Computed values

tetragonal BaCd2F7 (space group I4/mmm, #139) by DFT-r2SCAN → Vzz(Ba) -3.21 ×10²¹ V/m², (Vxx − Vyy)/Vzz at the Ba site 0.00, absolute value of eQV_zz/h at the barium nucleus 18.3 MHz, highest-frequency Ba NQR line 9.16 MHz, Vzz(Cd) 0.97 ×10²¹ V/m², (Vxx − Vyy)/Vzz at the Cd site 0.00
rhombohedral Tl4MgU3Te8 (space group R-3m, #166) by r²SCAN+rVV10 → Vzz(Mg) -0.14 ×10²¹ V/m², (Vxx − Vyy)/Vzz at the Mg site 0.00, absolute value of eQV_zz/h at the magnesium nucleus 0.673 MHz, highest-frequency Mg NQR line 0.202 MHz
monoclinic C11H8Cl2N2OZn (space group C2/c, #15) by r²SCAN+rVV10 → Vzz(Cl) 11.1 ×10²¹ V/m², (Vxx − Vyy)/Vzz at the Cl site 0.06, absolute value of eQV_zz/h at the chlorine nucleus 21.9 MHz, highest-frequency Cl NQR line 11.0 MHz
Zn4AsNBr2 (space group I-4) by DFT-r2SCAN → Vzz(Zn) -16.0 ×10²¹ V/m², (Vxx − Vyy)/Vzz at the Zn site 0.32, absolute value of eQV_zz/h at the zinc nucleus 47.1 MHz, highest-frequency Zn NQR line 13.9 MHz, Vzz(As) 2.09 ×10²¹ V/m², (Vxx − Vyy)/Vzz at the As site 0.00
orthorhombic Cu7Ag (space group Cmmm, #65) by DFT-r2SCAN → Vzz(Ag) 1.13 ×10²¹ V/m², (Vxx − Vyy)/Vzz at the Ag site 0.68
La2Zn4Al3Si (space group P-4m2) by DFT-r2SCAN → Vzz(La) 4.53 ×10²¹ V/m², (Vxx − Vyy)/Vzz at the La site 0.71, absolute value of eQV_zz/h at the lanthanum nucleus 22.5 MHz, highest-frequency La NQR line 4.57 MHz, Vzz(Si) -3.45 ×10²¹ V/m², (Vxx − Vyy)/Vzz at the Si site 0.00
cubic CaSiO3 perovskite (space group Pm-3m) by DFT-r2SCAN → Vzz(Ca) 0.00 ×10²¹ V/m², Vzz(Si) 0.00 ×10²¹ V/m², Vzz(O) 9.92 ×10²¹ V/m², (Vxx − Vyy)/Vzz at the O site 0.00, absolute value of eQV_zz/h at the oxygen nucleus 6.14 MHz, highest-frequency O NQR line 1.84 MHz
tetragonal ScHfAs2 (space group I4_1/amd, #141) by DFT-r2SCAN → Vzz(Sc) 0.63 ×10²¹ V/m², (Vxx − Vyy)/Vzz at the Sc site 0.00, absolute value of eQV_zz/h at the scandium nucleus 3.35 MHz, highest-frequency Sc NQR line 0.718 MHz, Vzz(Hf) -1.11 ×10²¹ V/m², (Vxx − Vyy)/Vzz at the Hf site 0.00
RbKHg2As2 (space group P-3m1) by r²SCAN+rVV10 → Vzz(Rb) -2.19 ×10²¹ V/m², (Vxx − Vyy)/Vzz at the Rb site 0.00, absolute value of eQV_zz/h at the rubidium nucleus 7.08 MHz, highest-frequency Rb NQR line 3.54 MHz, Vzz(K) -0.37 ×10²¹ V/m², (Vxx − Vyy)/Vzz at the K site 0.00
monoclinic Cu2ZrTeSeS (space group C2/m, #12) by DFT-r2SCAN → Vzz(Se) 11.4 ×10²¹ V/m², (Vxx − Vyy)/Vzz at the Se site 0.78, Vzz(S) -7.55 ×10²¹ V/m², (Vxx − Vyy)/Vzz at the S site 0.05, absolute value of eQV_zz/h at the sulfur nucleus 12.7 MHz, highest-frequency S NQR line 6.34 MHz
orthorhombic Y4CuTe3 (space group Cmmm, #65) by r²SCAN+rVV10 → Vzz(Cu) 3.99 ×10²¹ V/m², (Vxx − Vyy)/Vzz at the Cu site 0.52, absolute value of eQV_zz/h at the copper nucleus 21.2 MHz, highest-frequency Cu NQR line 11.1 MHz
orthorhombic Cs2ZnZrS4 (space group Fddd, #70) by r²SCAN+rVV10 → Vzz(Cs) 5.75 ×10²¹ V/m², (Vxx − Vyy)/Vzz at the Cs site 0.53, absolute value of eQV_zz/h at the cesium nucleus 0.477 MHz, highest-frequency Cs NQR line 0.099 MHz, Vzz(Zn) -2.39 ×10²¹ V/m², (Vxx − Vyy)/Vzz at the Zn site 0.09
monoclinic MnFe7(PO4)8 (space group Pm, #6) by r²SCAN+U → Vzz(Mn) 2.79 ×10²¹ V/m², (Vxx − Vyy)/Vzz at the Mn site 0.49, absolute value of eQV_zz/h at the manganese nucleus 22.3 MHz, highest-frequency Mn NQR line 6.41 MHz
monoclinic Hf4Te5S (space group C2/m, #12) by r²SCAN+rVV10 → Vzz(S) -1.68 ×10²¹ V/m², (Vxx − Vyy)/Vzz at the S site 0.51, absolute value of eQV_zz/h at the sulfur nucleus 2.81 MHz, highest-frequency S NQR line 1.46 MHz
C13H10ClI2N (space group C2/c) by r²SCAN+rVV10 → Vzz(N) 3.13 ×10²¹ V/m², (Vxx − Vyy)/Vzz at the N site 0.96, absolute value of eQV_zz/h at the nitrogen nucleus 1.55 MHz, highest-frequency N NQR line 1.53 MHz, Vzz(I) 124 ×10²¹ V/m², (Vxx − Vyy)/Vzz at the I site 0.06
Ti5B2Te (space group I4/mcm) by DFT-r2SCAN → Vzz(B) 0.48 ×10²¹ V/m², (Vxx − Vyy)/Vzz at the B site 0.04, absolute value of eQV_zz/h at the boron nucleus 0.471 MHz, highest-frequency B NQR line 0.236 MHz, Vzz(Te) 10.8 ×10²¹ V/m², (Vxx − Vyy)/Vzz at the Te site 0.00
trigonal BiMgIO6 (space group P312, #149) by DFT-r2SCAN → Vzz(Bi) -9.73 ×10²¹ V/m², (Vxx − Vyy)/Vzz at the Bi site 0.00, absolute value of eQV_zz/h at the bismuth nucleus 99.3 MHz, highest-frequency Bi NQR line 16.6 MHz, Vzz(Mg) 0.89 ×10²¹ V/m², (Vxx − Vyy)/Vzz at the Mg site 0.00
rhombohedral SrCa2Pt9 (space group R-3m, #166) by DFT-r2SCAN → Vzz(Sr) 8.12 ×10²¹ V/m², (Vxx − Vyy)/Vzz at the Sr site 0.00, absolute value of eQV_zz/h at the strontium nucleus 59.9 MHz, highest-frequency Sr NQR line 9.98 MHz, Vzz(Ca) 0.35 ×10²¹ V/m², (Vxx − Vyy)/Vzz at the Ca site 0.00
SrB4S7 (space group Pmn21) by DFT-r2SCAN → Vzz(Sr) 1.52 ×10²¹ V/m², (Vxx − Vyy)/Vzz at the Sr site 0.17, absolute value of eQV_zz/h at the strontium nucleus 11.2 MHz, highest-frequency Sr NQR line 1.87 MHz
orthorhombic Rb2TlMoBr6 (space group Pmmn, #59) by r²SCAN+U+rVV10 → Vzz(Mo) -0.024 ×10²¹ V/m², (Vxx − Vyy)/Vzz at the Mo site 0.70, absolute value of eQV_zz/h at the molybdenum nucleus 0.013 MHz, highest-frequency Mo NQR line 0.004 MHz
orthorhombic Fr2Li3GaO4 (space group Ibam, #72) by DFT-r2SCAN → Vzz(O) 5.90 ×10²¹ V/m², (Vxx − Vyy)/Vzz at the O site 0.21, absolute value of eQV_zz/h at the oxygen nucleus 3.65 MHz, highest-frequency O NQR line 1.09 MHz
orthorhombic Zr3BN (space group Cmcm, #63) by DFT-r2SCAN → Vzz(B) -0.33 ×10²¹ V/m², (Vxx − Vyy)/Vzz at the B site 0.97, absolute value of eQV_zz/h at the boron nucleus 0.321 MHz, highest-frequency B NQR line 0.184 MHz, Vzz(N) -0.84 ×10²¹ V/m², (Vxx − Vyy)/Vzz at the N site 0.14
monoclinic C21H15ClO (space group Cc, #9) by r²SCAN+rVV10 → Vzz(O) -17.4 ×10²¹ V/m², (Vxx − Vyy)/Vzz at the O site 0.16, absolute value of eQV_zz/h at the oxygen nucleus 10.8 MHz, highest-frequency O NQR line 3.22 MHz, Vzz(Cl) 34.3 ×10²¹ V/m², (Vxx − Vyy)/Vzz at the Cl site 0.14
orthorhombic BiRh3O6 (space group Cmmm, #65) by DFT-r2SCAN → Vzz(Bi) -13.5 ×10²¹ V/m², (Vxx − Vyy)/Vzz at the Bi site 0.84, absolute value of eQV_zz/h at the bismuth nucleus 138 MHz, highest-frequency Bi NQR line 21.6 MHz